Computed values

Task: estimate the OFR2 result for the (100) surface of SnIn$_2$Ag$_2$ in P4/mbm, No. 127 (16.4-Å-thick slab) (remark: doubtful).
Answer: density of states within about 0.2 eV of the Fermi level 0.362 states/eV per atom

Q: What does HSE06 give for the (001) surface of pyrite-type SnN$_2$ (10.2-Å-thick slab)?
A: The mean distance to the nearest neighbour is 1.690 Å, the distance between the film's outermost nuclei is 8.522 Å and the shortest distance between two atoms is 1.458 Å.

Task: estimate the PBEsol result for Ge$_5$SnSiC in Cm, No. 8.
Answer: density of states within about 0.4 eV of the Fermi level 0.179 states/eV per atom and energy of mixing from Ge5Si2C and Ge5Sn2C in the Cmm2 structure 12.43 meV/atom

Q: What does r2SCAN give for In$_2$Ti$_8$N$_4$SeS in Imm2, No. 44?
A: The density is 5.977 g/cm³, the mean distance to the nearest neighbour is 2.265 Å, the lattice constant a is 3.159 Å, the lattice constant b is 25.05 Å, the lattice constant c is 5.475 Å and the mean distance from S to its 6 nearest neighbours is 2.521 Å.

Q: What does HSE06 give for Si substituting for Al (5-fold site) in La2Ag2Al3 in C2/m (1 in 12)?
A: The density of states within about 0.4 eV of the Fermi level is 0.479 states/eV per atom.

Q: What does r2SCAN give for Sc5AuAl4 in P4/mmm?
A: The volume is 19 Å³/atom.

Q: What does SOGGA give for B on the Si site in MnCu$_2$SiSe$_4$ in I$\bar{4}$2m, No. 121 (site fraction 1/4) (remark: doubtful: it includes the strain energy of another functional's geometry)?
A: The substitution energy is 0.9 eV.

Task: estimate the r2SCAN+SOC result for Mg3PtPd in Cmcm (remark: doubtful: it includes the strain energy of another functional's geometry).
Answer: energy of formation -0.7 eV/atom